Simulation summary

SiGe (space group P6̄m2) by PBEsol (remark: doubtful: two programs disagree under PBEsol) → average lattice thermal conductivity at room temperature 72.14 W/mK, lattice thermal conductivity parallel to c (300 K) 56.69 W/mK
Mg3TiPd4 (space group P4/mmm) by BLYP (remark: doubtful) → mean density of states in a window of roughly ±0.2 eV centred on EF 0.607 states/eV per atom
TaAu (space group Pmmn) by MACE-MPA-0 (machine-learned potential) (remark: doubtful: it relaxed to a cell whose proportions differ from the given one's by over 8%; without LO-TO splitting) → top zone-centre optical mode 142 cm⁻¹
Li₄NCl (space group R3̄m), +1% equibiaxial strain in (0001), other strain components zero by rev-vdW-DF2 → E_strained − E_unstrained 0.870 meV/atom, average in-plane stress (σxx + σyy)/2 (tensile > 0) 1.058 GPa
AuAlS₂ (space group C2) by PBEsol → cell volume per atom 22 Å^3/atom
Sn6SiC (space group P3m1), +0.75% biaxial strain in the (0001) plane by PET-OMat-S (machine-learned potential) (remark: without LO-TO splitting) → top zone-centre optical mode 497 cm⁻¹
InAl2N3 (space group I-4m2) by PET-OMat-S (machine-learned potential) → cell volume per atom 12 Å^3/atom
InAl₃P₂As₂ (space group P4̄m2), uniaxially strained by -1% along [110] by HSE06 → calculated minimum vertical band gap 2.013 eV
Y₂O₂Se (space group P3̄m1), uniaxially strained by -1% along [112̄0] by PBEsol → E_strained − E_unstrained 0.858 meV/atom, uniaxial tensile stress (negative in compression) -1.550 GPa
InPdAu₆ (space group I4/mmm) by PET-OMat-S (machine-learned potential) → bulk modulus B0 126 GPa
K₂ThSb₂ (space group P3̄m1) by LDA → electron effective mass m* 0.61 m0
Ti4C5 (space group I4/m) by GFN1-xTB (tight binding) → minimum optical phonon frequency ω_min at the Γ point (imaginary modes negative) 215.8 cm⁻¹
MgMo₂O₄ (space group Fd3̄m) by r2SCAN+SOC → cell volume per atom 11 Å^3/atom
ZrGaAl (space group P4/nmm) by vdW-DF-cx → mean density of states in a window of roughly ±0.2 eV centred on EF 0.418 states/eV per atom
MgLaCu2 (space group Fm-3m), +1.2% biaxial strain in the (111) plane by PBEsol (remark: doubtful) → E_strained − E_unstrained 0.254 meV/atom
CaCd₃O₄ (space group Pmmm) by HSE06 → electron effective mass m* 0.21 m0
MgPd₅ (space group Cmmm), (001) biaxial strain, ε = -1.2% by HSE06 → mean density of states in a window of roughly ±0.2 eV centred on EF 0.573 states/eV per atom, E_strained − E_unstrained 1.666 meV/atom, average in-plane stress (σxx + σyy)/2 (tensile > 0) -1.538 GPa
InGaZnO₄ (space group R3m) by PBEsol0 → calculated minimum vertical band gap 3.623 eV; vs experiment: InGaZnO4 (R-3m): band gap = 3.5 eV (single crystal)
Cu2AlGaSTe3 (space group P1) by r2SCAN+D3(BJ)-ATM → harmonic mean of the directional hole effective masses 0.300 m0
pyrochlore Lu2V2O7 (space group Fd-3m), +1.2% uniaxial strain along [110] by r²SCAN (remark: without LO-TO splitting) → top zone-centre optical mode 752 cm⁻¹
LiAuCl₂ (space group I4̄2d) by TASK → electron effective mass m* 0.57 m0
BaSrPdGa (space group R3m) by PBEsol → elastic tensor component C13 10.31 GPa, elastic tensor component C33 20.65 GPa, elastic tensor component C44 3.82 GPa, isotropic Poisson ratio (VRH) 0.405, polycrystalline longitudinal sound velocity 2.306 km/s, vt (polycrystal) 0.923 km/s
CaSrAgGa (space group F-43m) by r²SCAN → crystallographic density Dx 4.678 g/cm3, average distance from each atom to its closest neighbor 3.277 Å, unit cell dimension a 7.568 Å, mean distance d_avg of the 8 nearest atoms from the Sr site 3.277 Å
IF₃ (space group Cmc2₁), under an applied pressure of 2 GPa by r2SCAN+D3(BJ) (remark: without LO-TO splitting) → top zone-centre optical mode 608 cm⁻¹